DFT results

Bis(ethylcyclopentadienyl)ruthenium adsorbed on a full inhibitor layer of butyl(dimethylamino)dimethylsilane (bound by SiMe2(nBu)(NMe2) + H* → SiC6H15* + C2H7N; 2.1 per nm²), less one molecule per cell, on a-SiO₂ slab with 4.1 surface OH per nm² (10 Pa gas pressure, 1.45 nm² cell) was studied in transition-state theory on optB88-vdW//r²SCAN+rVV10 (remark: not checked against measurements; one patch of a glass that a learned potential made; the slab has a lower form; with estimated vibrations), where its log10 of the equilibrium fractional coverage by the intact molecule, ignoring reactions (250 °C) equals -1.7.
RuO4 adsorbed on a full inhibitor layer of methanethiol (bound by MeSH → CH3S* + ½ H2; 6.3 per nm²) on bare Ru(0001) slab (10 Pa gas pressure, 1.57 nm² cell) was studied in transition-state theory on optB88-vdW//r²SCAN+rVV10 (remark: not checked against measurements; the adsorbed precursor is ionized, so this holds only at about one per cell; with estimated vibrations), where its log10 of the equilibrium fractional coverage by the intact molecule, ignoring reactions (250 °C) equals -0.1.
Tetrakis(dimethylamido)molybdenum adsorbed on a full inhibitor layer of aniline (bound by aniline → C6H6N* + ½ H2; 2.0 per nm²), less one molecule per cell, on bare W(110) slab (10 Pa gas pressure, 1.48 nm² cell) was studied in transition-state theory on rev-vdW-DF2//r²SCAN+rVV10 (remark: not checked against measurements; with estimated vibrations), where its log10 of the equilibrium fractional coverage by the intact molecule, ignoring reactions (250 °C) equals 0.0.